DFT results

| formula | symmetry | system | theory | remark | result |
|---|---|---|---|---|---|
| α-cristobalite SiO2(101) with 4.9 single silanols per nm² | - | band of the Si-O stretch of OH bonded to Si (mixed with the motion of the slab's own bonds; one mode per cell) at the reacting site after the step O-MoCl3(OH)* + H2O → O-MoCl2(OH)2* + HCl (earlier: MoCl5 binds at O-H and loses Cl as HCl, then H2O replaces the grafted group's Cl with OH, releasing HCl), 1.6 nm² cell | rev-vdW-DF2 | not checked against measurements; the product may have lower forms | out-of-plane IR intensity per cell 26 km/mol |
| zirconium (Zr) | P6_3/mmc, no. 194 | fluorine interstitial defect, most stable site, F next to 6 Zr | DFT (r2SCAN) | - | shortest fluorine-zirconium distance 2.36 Å; distance from F to the nearest ideal Zr lattice site 2.27 Å |
| non-crystalline In-Zn oxide of metal composition In:Zn = 5:1 | - | Zn atom (bonded to 5 O at 2.01 to 2.27 Å), defect-free, quenched sample 3 | HSE06 on r2SCAN geometries | such values missed their lab check; a learned potential made the glass | ⁶⁷Zn quadrupolar coupling constant C_Q 12.7 MHz |
| amorphous phase of In-Ga-Zn-O with 2:1:2 cation stoichiometry | - | O atom (bonded to 3 In and 1 Ga; 3.24 Å from the defect) at an O vacancy holding two H (charge +2; as one H on metal and a hydroxyl; the missing O was bonded to 3 In and 1 Zn; nearest metals Zn at 1.9 Å, In at 2.1 Å, In at 2.2 Å, Ga at 3.7 Å and In at 3.8 Å) | LAK on r2SCAN geometries | such values missed their lab check; a learned potential made the glass | ¹⁷O quadrupole coupling constant (C_Q) -4.20 MHz |
| amorphous In2O3 | - | O atom (bonded to 4 In at 2.15 to 2.33 Å), defect-free, quenched sample 5 | HSE06 on r2SCAN geometries | such values missed their lab check; a learned potential made the glass | ¹⁷O quadrupole coupling constant (C_Q) -2.18 MHz |
| hafnium disilicide (HfSi2) | Cmcm, no. 63 | freestanding 1.48-nm-diameter nanowire oriented along the [100] direction, 39 atoms per repeat, as Hf13Si26, 300 K, current along the wire | DFT (r2SCAN) | not checked against measurements; partly reconstructed from the ideal cut; very sensitive to the Fermi level | conductance in the ballistic limit (Fermi energy shifted by -0.2 eV) 4.85 G₀; conductance in the ballistic limit (Fermi energy shifted by -0.1 eV) 3.77 G₀; conductance in the ballistic limit (Fermi energy shifted by +0.1 eV) 5.48 G₀; conductance in the ballistic limit (Fermi energy shifted by +0.2 eV) 5.96 G₀ |
| SiH2I2* → SiHI2* + H* on Si-terminated C54-TiSi2(111) with 5.9 I/nm² preadsorbed | - | 1.36 nm² cell | RPBE//rev-vdW-DF2 | the layer has a lower arrangement that the search missed; the surface itself rearranges; only an estimate, as no saddle converged; the reactant is unbound in this method, so this means little | activation energy from the adsorbed reactant 1.88 eV |
| (Be, Sn) co-doped layered hexagonal AlN with 4.17% Be and 4.17% Sn on the cation sites, layers held flat | - | stress-free, one quasi-random Al44Be2Sn2N48 cell | r2SCAN+rVV10 | not checked against measurements | lattice constant a 3.288 Å; c 4.196 Å |
| corundum (alumina) | - | carbon–germanium complex (C_Al–Ge_Al), charge -1, spin 1/2, about C3 symmetry, nucleus: Al with 6 O at 1.84 to 1.98 Å, 3.1 Å from the atom with the most spin, mean of 3 alike | DD-PBE0 on HSE06 geometries | this charge is never the stable one | ²⁷Al quadrupolar coupling constant 3.95 MHz; net unpaired spin inside the atomic Voronoi polyhedron 0.001 electrons |
| Fe replacing Ga, plus added H, near the interface of an amorphous HfO2 layer on amorphous InGaZnO4 | - | 2.9 Å into the amorphous InGaZnO4 from interface 1 | HISS | one site in one model; shallow levels aren't counted | equilibrium charge state for EF = E_VBM of a-InGaZnO4 2 e; q(EF = E_CBM), a-InGaZnO4 0.00 e |
| bare tetragonal SrTiO3(001), SrO-ended | - | etch step ClF3(g) → ClF2 (on 3 Sr) + F (on 2 Sr) (ClF3 breaking its Cl-F bond), 1.21 nm² cell | r2SCAN+rVV10 | not checked against measurements | ΔE from the separated reactants to the product -4.04 eV |
| theta-tantalum nitride | P-6m2, no. 187 | sulfur–vacancy complex (S_N–Va_N), in the lowest form on its migration path | DFT (PBEsol) | not checked against measurements | on-site magnetic moment of the solute 0.0 μ_B; change in total magnetic moment due to the defect 0.0 μ_B |